Q: What does r2SCAN meta-GGA give for the (10-12) face of anti-NiAs-type RhB (top layer Rh, then 2 B)?
A: The change in distance of the outermost Rh atoms from the slab midplane on relaxation is -0.16 angstrom.

Task: estimate the r2SCAN meta-GGA result for the (110) face of cubic SrPtSi (P213) (top layer Sr, then SrPtSi).
Answer: change in distance of the outermost Sr atoms from the slab midplane on relaxation -0.24 angstrom

Task: estimate the r2SCAN meta-GGA result for the (001) face of orthorhombic Y2PdSi3 (Fmmm) (top layer half a plane of Y, then 2 Si).
Answer: change in distance of the outermost Y atoms from the slab midplane on relaxation -0.21 angstrom

Task: estimate the r2SCAN meta-GGA result for the (100) surface of rutile VO2 (P42/mnm) (ending in O over V).
Answer: change in distance of the outermost O atoms from the slab midplane on relaxation 0.06 angstrom

Q: What does r2SCAN meta-GGA give for the (10-10) face of hexagonal Ca2RhAl3 (P63/mmc) (top layer Ca2Al, then 2 Al)?
A: The change in distance of the outermost Al atoms from the slab midplane on relaxation is -0.05 angstrom and the change in distance of the outermost Ca atoms from the slab midplane on relaxation is 0.05 angstrom.

Task: estimate the r2SCAN meta-GGA result for the (102) face of tetragonal ordered Ga0.75Al0.25P (I-42m) (top layer Ga3AlP4, then Ga3AlP4).
Answer: change in distance of the outermost P atoms from the slab midplane on relaxation 0.19 angstrom, change in distance of the outermost Ga atoms from the slab midplane on relaxation -0.42 angstrom and change in distance of the outermost Al atoms from the slab midplane on relaxation -0.41 angstrom

Task: estimate the r2SCAN meta-GGA result for the (100) face of tetragonal ordered Ta0.5Nb0.5Mn (P4/mmm) (top layer half a plane of Mn, then TaNb).
Answer: change in distance of the outermost Mn atoms from the slab midplane on relaxation -0.27 angstrom

Task: estimate the r2SCAN meta-GGA result for the (001) face of monoclinic YRuO4 (P21/c) (top layer RuO, then O).
Answer: change in distance of the outermost O atoms from the slab midplane on relaxation 0.29 angstrom and change in distance of the outermost Ru atoms from the slab midplane on relaxation -0.20 angstrom

Q: What does r2SCAN+rVV10 give for the (100) surface of rock-salt YTe (Fm-3m) (ending in YTe over YTe)?
A: The change in distance of the outermost Y atoms from the slab midplane on relaxation is -0.19 angstrom and the change in distance of the outermost Te atoms from the slab midplane on relaxation is 0.51 angstrom.

Q: What does r2SCAN meta-GGA give for the (10-10) face of trigonal Pd25Ge9 (P-3) (top layer Pd, then Pd and Pd4Ge3)?
A: The change in distance of the outermost Pd atoms from the slab midplane on relaxation is -0.26 angstrom.

Q: What does r2SCAN meta-GGA give for the (10-10) face of hexagonal LaMgGa (P-62m) (top layer La, then Ga)?
A: The change in distance of the outermost La atoms from the slab midplane on relaxation is -0.12 angstrom.

Q: What does r2SCAN meta-GGA give for the (114) face of tetragonal ordered BeTe0.75Se0.25 (P-4m2) (top layer Be4Te3Se, then Be4Te3Se)?
A: The change in distance of the outermost Te atoms from the slab midplane on relaxation is 0.21 angstrom and the change in distance of the outermost Se atoms from the slab midplane on relaxation is -0.07 angstrom.